With r2SCAN, we obtain for CaAu2Ge in Pnma an ε2 at 3 eV excluding the intraband (Drude) term of 12 and an ε2 at 5 eV excluding the intraband (Drude) term of 5.8.
With r2SCAN, we obtain for Ra2SrPaO6 in C2/m a magnetic moment at the Pa site of 0.07 μB.
With r2SCAN, we obtain for Ba2Sc3Sn4 in P21/c a bare plasma frequency ωpl of 0.76 eV, an rms Fermi velocity ⟨v_F²⟩^(1/2) of 1.78 ×10⁵ m/s, a ρ0λ product of 178 ×10⁻¹⁶ Ω m², a lowest Drude plasma frequency of 0.50 eV, a maximum plasma frequency of 0.93 eV and a ρλ product along the best axis of 129 ×10⁻¹⁶ Ω m².
Calculations on Rb3OsH7 in P42/mnm with r2SCAN yield a cohesive energy per atom with spin-orbit coupling (SOC) of 2.73 eV/atom.